[PET-OMat-S (machine-learned potential)] ordered PdSi₀.₅Ge₀.₅(001) slab (P2₁, monoclinic), 5.4 Å film: surface energy = 0.7 J/m²
[HSE06@PBE] 2H-WTe2 (P63/mmc), sheet, 2 layers: electron affinity χ = 3.3 eV
[DFT (PBE)] wurtzite Si₀.₅Ge₀.₅ (P6₃mc, hexagonal): mass per unit volume = 3.788 g cm⁻³, average distance from each atom to its closest neighbor = 2.425 Å, lattice parameter along the a axis = 3.953 Å, c-axis lattice parameter = 6.526 Å, average distance between Si and its 4 nearest neighbours = 2.429 Å, average distance between Ge and its 4 nearest neighbours = 2.429 Å
[PW91] CuNbO₃ (R3̄c, rhombohedral): computed widest gap in the density of states around EF = 0.372 eV, computed E_gap (HOMO-LUMO) = 0.372 eV [observed: CuNbO3 (phase not stated): band gap = 2.0 eV (approximate)]
[PET-OMat-S (machine-learned potential)] ordered SnPb₃Se₂.₅Te₀.₅S (Pm, monoclinic): B0 = 31 GPa
[MACE-MPA-0 (machine-learned potential)] AlCu(100) slab (C2/m, monoclinic), 3.8 Å film: surface energy = 1.2 J/m²
[r2SCAN+D3(BJ)] InSbSe₃ (C2/m, monoclinic), two-dimensional (2D) nanosheet, 2 layers: average distance from each atom to its closest neighbor = 2.751 Å, thickness between the outermost atoms = 16.23 Å, mean interlayer d-spacing = 9.537 Å
[DFT (PBE)] δ-tungsten carbide(112̄0) slab, 7.3 Å film: WF = 4.6 eV [observed: WC (P-6m2): work function = 4.3 eV]
[PBE+D3(BJ)] Te₂Se (C2, monoclinic): average volume per atom = 29 Å^3/atom
[r2SCAN+D3(BJ)] 2H-WSSe, two-dimensional (2D) nanosheet, 1 layer: cleavage energy = 0.5 J/m²
[r2SCAN meta-GGA] CuPt-ordered InGaP2 (R3m), (11-20) surface, 4.0 Å film: average distance from each atom to its closest neighbor = 2.341 Å, film thickness (nucleus to nucleus) = 2.632 Å, shortest interatomic contact = 2.281 Å
[DFT (PBEsol)] NiCu (P6̄m2, hexagonal): formation energy from the elements = 0.0 eV atom⁻¹